Q: What does r²SCAN give for a (0 0 1) slab of IrPTe in #198 (12.0-Å-thick slab)?
A: The CBM depth below vacuum is 4.57 eV.

Task: estimate the r²SCAN result for LaYBC2 in #107.
Answer: electronic DOS in a window of about ±0.4 eV centered on the Fermi energy 0.282 states/eV per atom

Task: estimate the HSEsol result for a (1 1 0) slab of Sc2NiAl in #123 (11.3-Å-thick slab).
Answer: electronic DOS in a window of about ±0.2 eV centered on the Fermi energy 0.603 states/eV per atom

Task: estimate the DFT-LDA result for a magnesium-on-niobium substitution (site 2 of 2) in NbIr in #51 (on 1 of 12 sublattice sites).
Answer: electronic DOS in a window of about ±0.4 eV centered on the Fermi energy 0.744 states/eV per atom

Q: What does r2SCAN+D3(BJ) give for an antimony-on-vanadium substitution in 1T-VS2 (on 1 of 9 sublattice sites)?
A: The substitution energy E_sub is 2.49 eV.

Q: What does HSE give for a neutral oxygen-site vacancy (site 4 of 5) in LiMnPO5 in #2 (32-atom supercell, referenced to the pure elements)?
A: The formation enthalpy is 1.25 eV.

Q: What does HSE give for Mg5HfAu6 in #12?
A: The electronic DOS in a window of about ±0.4 eV centered on the Fermi energy is 0.307 states/eV per atom.

Q: What does GGA-PBEsol give for a neutral oxygen-site vacancy (site 1 of 4) in Sn2GeSiO8 in #44 (36-atom supercell, referenced to the pure elements)?
A: The formation enthalpy is 3.88 eV.

Q: What does DFT-LDA give for a (1 0 0) slab of ScZn2Ga2 in #139 (7.8-Å-thick slab)?
A: The WF is 4.42 eV.

Task: estimate the r²SCAN result for a neutral copper antisite on the cobalt site (11-fold site) in Co2PtCu4Al3 in #156 (30-atom supercell).
Answer: electronic DOS in a window of about ±0.4 eV centered on the Fermi energy 0.449 states/eV per atom, spin polarisation of the electronic states near the Fermi level -19.80 %, net magnetic moment of the simulation cell (spin only) 8.383 Bohr magnetons and largest local magnetic moment (spin contribution) 1.832 Bohr magnetons

Task: estimate the DFT-LDA result for a chlorine-on-sulfur substitution in AgCu2TiS4 in #121 (on 1 of 16 sublattice sites) (remark: doubtful: it includes the strain energy of another functional's geometry).
Answer: substitution energy E_sub -0.86 eV

Task: estimate the GGA-PBEsol result for a neutral germanium-site vacancy in ScZn2Ge in #123 (32-atom supercell).
Answer: electronic DOS in a window of about ±0.4 eV centered on the Fermi energy 0.388 states/eV per atom